{"formula": "gas-phase ligand exchange Pt(MeCp)(CH3)3 + BH3 → PtH(MeCp)(CH3)2 + BH2CH3", "xc": "ωB97M-V//ωB97X-D3(BJ)", "ratio of the Eckart tunneling-corrected to the uncorrected rate constant for the highest TS at 100 °C": 1, "ratio of the Eckart tunneling-corrected to the uncorrected rate constant for the highest TS at 200 °C": 1, "ratio of the Eckart tunneling-corrected to the uncorrected rate constant for the highest TS at 300 °C": 1, "ratio of the Eckart tunneling-corrected to the uncorrected rate constant for the highest TS at 400 °C": 1}
{"formula": "gas-phase abstraction pathway from SiH3N(CH3)2 + OH to SiH2N(CH3)2 + H2O", "xc": "ωB97M-V//ωB97X-D3(BJ)", "ratio of the Eckart tunneling-corrected to the uncorrected rate constant for the highest TS at 100 °C": 1, "ratio of the Eckart tunneling-corrected to the uncorrected rate constant for the highest TS at 200 °C": 1, "ratio of the Eckart tunneling-corrected to the uncorrected rate constant for the highest TS at 300 °C": 1, "ratio of the Eckart tunneling-corrected to the uncorrected rate constant for the highest TS at 400 °C": 1}
{"formula": "gas-phase oxidative addition Pt(CH3)2(cod) + HCl → PtH(CH3)2(cod)Cl", "case": "cod: 1,5-cyclooctadiene", "xc": "ωB97M-V//ωB97X-D3(BJ)", "ratio of the Eckart tunneling-corrected to the uncorrected rate constant for the highest TS at 100 °C": 1.3, "ratio of the Eckart tunneling-corrected to the uncorrected rate constant for the highest TS at 200 °C": 1.2, "ratio of the Eckart tunneling-corrected to the uncorrected rate constant for the highest TS at 300 °C": 1.1, "ratio of the Eckart tunneling-corrected to the uncorrected rate constant for the highest TS at 400 °C": 1.1}
{"formula": "reaction of HfI4 with CH3OH to form Hf(CH3O)I3 and HI in the gas phase", "xc": "ωB97M-V//ωB97X-D3(BJ)", "ratio of the Eckart tunneling-corrected to the uncorrected rate constant for the highest TS at 100 °C": 0.96, "ratio of the Eckart tunneling-corrected to the uncorrected rate constant for the highest TS at 200 °C": 0.95, "ratio of the Eckart tunneling-corrected to the uncorrected rate constant for the highest TS at 300 °C": 0.95, "ratio of the Eckart tunneling-corrected to the uncorrected rate constant for the highest TS at 400 °C": 0.95}
{"formula": "gas-phase ligand exchange Ni(acac)2 + BH3 → NiH(acac) + BH2OC(CH3)(CHC(CH3)(O))", "case": "acac: acetylacetonate", "xc": "ωB97M-V//ωB97X-D3(BJ)", "ratio of the Eckart tunneling-corrected to the uncorrected rate constant for the highest TS at 100 °C": 1.2, "ratio of the Eckart tunneling-corrected to the uncorrected rate constant for the highest TS at 200 °C": 1.1, "ratio of the Eckart tunneling-corrected to the uncorrected rate constant for the highest TS at 300 °C": 1.1, "ratio of the Eckart tunneling-corrected to the uncorrected rate constant for the highest TS at 400 °C": 1}
{"formula": "the gas-phase ligand exchange SiH2Cl2 + Al(N(CH3)2)3 → SiHCl2N(CH3)2 + AlH(N(CH3)2)2", "xc": "ωB97M-V//ωB97X-D3(BJ)", "ratio of the Eckart tunneling-corrected to the uncorrected rate constant for the highest TS at 100 °C": 1, "ratio of the Eckart tunneling-corrected to the uncorrected rate constant for the highest TS at 200 °C": 1, "ratio of the Eckart tunneling-corrected to the uncorrected rate constant for the highest TS at 300 °C": 1, "ratio of the Eckart tunneling-corrected to the uncorrected rate constant for the highest TS at 400 °C": 1}
{"formula": "gas-phase ligand-exchange reaction of MoO2Br2 with SiH3N(CH3)2 to form MoO2(N(CH3)2)Br and SiH3Br", "xc": "ωB97M-V//ωB97X-D3(BJ)", "ratio of the Eckart tunneling-corrected to the uncorrected rate constant for the highest TS at 100 °C": 1, "ratio of the Eckart tunneling-corrected to the uncorrected rate constant for the highest TS at 200 °C": 1, "ratio of the Eckart tunneling-corrected to the uncorrected rate constant for the highest TS at 300 °C": 1, "ratio of the Eckart tunneling-corrected to the uncorrected rate constant for the highest TS at 400 °C": 1}
{"formula": "the gas-phase ligand exchange WF6 + Al(C2H5)3 → W(C2H5)F5 + Al(C2H5)2F", "xc": "ωB97M-V//ωB97X-D3(BJ)", "ratio of the Eckart tunneling-corrected to the uncorrected rate constant for the highest TS at 100 °C": 1, "ratio of the Eckart tunneling-corrected to the uncorrected rate constant for the highest TS at 200 °C": 1, "ratio of the Eckart tunneling-corrected to the uncorrected rate constant for the highest TS at 300 °C": 1, "ratio of the Eckart tunneling-corrected to the uncorrected rate constant for the highest TS at 400 °C": 1}
{"formula": "gas-phase silylation reaction SiF4 + Si2H6 → SiH3SiF3 + SiH3F", "xc": "ωB97M-V//ωB97X-D3(BJ)", "ratio of the Eckart tunneling-corrected to the uncorrected rate constant for the highest TS at 100 °C": 1, "ratio of the Eckart tunneling-corrected to the uncorrected rate constant for the highest TS at 200 °C": 1, "ratio of the Eckart tunneling-corrected to the uncorrected rate constant for the highest TS at 300 °C": 1, "ratio of the Eckart tunneling-corrected to the uncorrected rate constant for the highest TS at 400 °C": 1}
{"formula": "gas-phase ligand exchange Ru(Me-amd)2(CO)2 + Si2H6 → RuH(Me-amd)(CO)2 + CH3NC(CH3)N(CH3)SiH2SiH3", "case": "Me-amd: N,N'-dimethylacetamidinate", "xc": "ωB97M-V//ωB97X-D3(BJ)", "ratio of the Eckart tunneling-corrected to the uncorrected rate constant for the highest TS at 100 °C": 1, "ratio of the Eckart tunneling-corrected to the uncorrected rate constant for the highest TS at 200 °C": 1, "ratio of the Eckart tunneling-corrected to the uncorrected rate constant for the highest TS at 300 °C": 1, "ratio of the Eckart tunneling-corrected to the uncorrected rate constant for the highest TS at 400 °C": 1}
{"formula": "gas-phase reaction HN(CH3)2 + Si(OCH3)(OSiH3)3 → Si(OH)(OSiH3)3 + N(CH3)3", "case": "second reactant: a molecular model of a methoxy group; surface modeled: silica", "xc": "ωB97M-V//ωB97X-D3(BJ)", "ratio of the Eckart tunneling-corrected to the uncorrected rate constant for the highest TS at 100 °C": 1.4, "ratio of the Eckart tunneling-corrected to the uncorrected rate constant for the highest TS at 200 °C": 1.2, "ratio of the Eckart tunneling-corrected to the uncorrected rate constant for the highest TS at 300 °C": 1.1, "ratio of the Eckart tunneling-corrected to the uncorrected rate constant for the highest TS at 400 °C": 1.1}
{"formula": "O-atom transfer RhCl3(g) + N2O(g) → RhOCl3(g) + N2(g)", "xc": "ωB97M-V//ωB97X-D3(BJ)", "ratio of the Eckart tunneling-corrected to the uncorrected rate constant for the highest TS at 100 °C": 1.4, "ratio of the Eckart tunneling-corrected to the uncorrected rate constant for the highest TS at 200 °C": 1.2, "ratio of the Eckart tunneling-corrected to the uncorrected rate constant for the highest TS at 300 °C": 1.2, "ratio of the Eckart tunneling-corrected to the uncorrected rate constant for the highest TS at 400 °C": 1.1}
{"formula": "ligand-exchange pathway from SiCl(CH3)3 + BH3 to SiHCl(CH3)2 + BH2CH3 in the gas phase", "xc": "ωB97M-V//ωB97X-D3(BJ)", "ratio of the Eckart tunneling-corrected to the uncorrected rate constant for the highest TS at 100 °C": 1, "ratio of the Eckart tunneling-corrected to the uncorrected rate constant for the highest TS at 200 °C": 1, "ratio of the Eckart tunneling-corrected to the uncorrected rate constant for the highest TS at 300 °C": 1, "ratio of the Eckart tunneling-corrected to the uncorrected rate constant for the highest TS at 400 °C": 1}
{"formula": "the gas-phase reaction Hf(CH3O)(MeCp)2(CH3) + SiH3OH → Hf(OSiH3)(CH3O)(MeCp)(CH3) + MeCpH", "case": "second reactant: a molecular model of a lone silanol, in its smallest model; surface modeled: silica; MeCpH: 1-methylcyclopentadiene", "xc": "ωB97M-V//ωB97X-D3(BJ)", "ratio of the Eckart tunneling-corrected to the uncorrected rate constant for the highest TS at 100 °C": 2.8, "ratio of the Eckart tunneling-corrected to the uncorrected rate constant for the highest TS at 200 °C": 1.8, "ratio of the Eckart tunneling-corrected to the uncorrected rate constant for the highest TS at 300 °C": 1.5, "ratio of the Eckart tunneling-corrected to the uncorrected rate constant for the highest TS at 400 °C": 1.3}
{"formula": "gas-phase abstraction Rh(acac)(cod) + OH → Rh(cyclo[CH2CH2CHCHCH2CHCHCH])(acac) + H2O", "case": "acac: acetylacetonate, cod: 1,5-cyclooctadiene", "xc": "ωB97M-V//ωB97X-D3(BJ)", "ratio of the Eckart tunneling-corrected to the uncorrected rate constant for the highest TS at 100 °C": 1, "ratio of the Eckart tunneling-corrected to the uncorrected rate constant for the highest TS at 200 °C": 1, "ratio of the Eckart tunneling-corrected to the uncorrected rate constant for the highest TS at 300 °C": 1, "ratio of the Eckart tunneling-corrected to the uncorrected rate constant for the highest TS at 400 °C": 1}
{"formula": "gas-phase reaction Al(CH3CH(CH3)O)(CH3)2 + SiH3NHSiH3 → Al(N(SiH3)2)(CH3)2 + CH3CH(CH3)OH", "case": "second reactant: a molecular model of an imide bridge; surface modeled: silicon nitride", "xc": "ωB97M-V//ωB97X-D3(BJ)", "ratio of the Eckart tunneling-corrected to the uncorrected rate constant for the highest TS at 100 °C": 1, "ratio of the Eckart tunneling-corrected to the uncorrected rate constant for the highest TS at 200 °C": 1, "ratio of the Eckart tunneling-corrected to the uncorrected rate constant for the highest TS at 300 °C": 1, "ratio of the Eckart tunneling-corrected to the uncorrected rate constant for the highest TS at 400 °C": 1}
{"formula": "Cu + SiCl4 product channel of the gas-phase CuCl + SiCl3 reaction", "xc": "ωB97M-V//ωB97X-D3(BJ)", "ratio of the Eckart tunneling-corrected to the uncorrected rate constant for the highest TS at 100 °C": 1, "ratio of the Eckart tunneling-corrected to the uncorrected rate constant for the highest TS at 200 °C": 1, "ratio of the Eckart tunneling-corrected to the uncorrected rate constant for the highest TS at 300 °C": 1, "ratio of the Eckart tunneling-corrected to the uncorrected rate constant for the highest TS at 400 °C": 1}
{"formula": "gas-phase ligand exchange Rh(hfac)(CO)2 + AlH3 → RhH(CO)2 + AlH2(hfac)", "case": "hfac: hexafluoroacetylacetonate", "xc": "ωB97M-V//ωB97X-D3(BJ)", "ratio of the Eckart tunneling-corrected to the uncorrected rate constant for the highest TS at 100 °C": 1, "ratio of the Eckart tunneling-corrected to the uncorrected rate constant for the highest TS at 200 °C": 1, "ratio of the Eckart tunneling-corrected to the uncorrected rate constant for the highest TS at 300 °C": 1, "ratio of the Eckart tunneling-corrected to the uncorrected rate constant for the highest TS at 400 °C": 1}
{"formula": "gas-phase reaction between SiCl4 and atomic H yielding SiCl3 and HCl by abstraction", "xc": "ωB97M-V//ωB97X-D3(BJ)", "ratio of the Eckart tunneling-corrected to the uncorrected rate constant for the highest TS at 100 °C": 1.3, "ratio of the Eckart tunneling-corrected to the uncorrected rate constant for the highest TS at 200 °C": 1.2, "ratio of the Eckart tunneling-corrected to the uncorrected rate constant for the highest TS at 300 °C": 1.1, "ratio of the Eckart tunneling-corrected to the uncorrected rate constant for the highest TS at 400 °C": 1.1}
{"formula": "gas-phase abstraction Mo((CH3)3CN)2(N(CH3)2)2 + H → Mo(CH3C(CH2)(CH3)N)((CH3)3CN)(N(CH3)2)2 + H2", "xc": "ωB97M-V//ωB97X-D3(BJ)", "ratio of the Eckart tunneling-corrected to the uncorrected rate constant for the highest TS at 100 °C": 3.7, "ratio of the Eckart tunneling-corrected to the uncorrected rate constant for the highest TS at 200 °C": 2.2, "ratio of the Eckart tunneling-corrected to the uncorrected rate constant for the highest TS at 300 °C": 1.7, "ratio of the Eckart tunneling-corrected to the uncorrected rate constant for the highest TS at 400 °C": 1.5}
{"formula": "vapor-phase conversion of Ru(CO)3 into Ru(C2H5)I(CO)3 via CH3CH2I oxidative addition", "xc": "ωB97M-V//ωB97X-D3(BJ)", "ratio of the Eckart tunneling-corrected to the uncorrected rate constant for the highest TS at 100 °C": 1, "ratio of the Eckart tunneling-corrected to the uncorrected rate constant for the highest TS at 200 °C": 1, "ratio of the Eckart tunneling-corrected to the uncorrected rate constant for the highest TS at 300 °C": 1, "ratio of the Eckart tunneling-corrected to the uncorrected rate constant for the highest TS at 400 °C": 1}
{"formula": "addition MoOCl3(g) + NH3(g) → Mo(NH2)(OH)Cl3(g)", "xc": "ωB97M-V//ωB97X-D3(BJ)", "ratio of the Eckart tunneling-corrected to the uncorrected rate constant for the highest TS at 100 °C": 5.8, "ratio of the Eckart tunneling-corrected to the uncorrected rate constant for the highest TS at 200 °C": 2.7, "ratio of the Eckart tunneling-corrected to the uncorrected rate constant for the highest TS at 300 °C": 1.9, "ratio of the Eckart tunneling-corrected to the uncorrected rate constant for the highest TS at 400 °C": 1.6}
{"formula": "ligand-exchange pathway from MoO2Cl2 + AlH3 to MoH(O)2Cl + AlH2Cl in the gas phase", "xc": "ωB97M-V//ωB97X-D3(BJ)", "ratio of the Eckart tunneling-corrected to the uncorrected rate constant for the highest TS at 100 °C": 1, "ratio of the Eckart tunneling-corrected to the uncorrected rate constant for the highest TS at 200 °C": 1, "ratio of the Eckart tunneling-corrected to the uncorrected rate constant for the highest TS at 300 °C": 1, "ratio of the Eckart tunneling-corrected to the uncorrected rate constant for the highest TS at 400 °C": 1}
{"formula": "gas-phase reaction MoO2Br2 + Si(OOH)(OSiH3)3 → MoO2(OOSi(OSiH3)3)Br + HBr", "case": "second reactant: a molecular model of a hydroperoxide; surface modeled: silica", "xc": "ωB97M-V//ωB97X-D3(BJ)", "remark": "another of the model's groups binds in the highest saddle, which may lie too low", "ratio of the Eckart tunneling-corrected to the uncorrected rate constant for the highest TS at 100 °C": 1.4, "ratio of the Eckart tunneling-corrected to the uncorrected rate constant for the highest TS at 200 °C": 1.3, "ratio of the Eckart tunneling-corrected to the uncorrected rate constant for the highest TS at 300 °C": 1.2, "ratio of the Eckart tunneling-corrected to the uncorrected rate constant for the highest TS at 400 °C": 1.1}